Calculated properties

crystal  space group  theory  isochoric specific heat at 298 K [J/(g K)]
tristrontium diphosphide (Sr3P2)  No. 122  r²SCAN+rVV10  0.366
Ba1 Mg2 Sb2  No. 139  r²SCAN+rVV10  0.276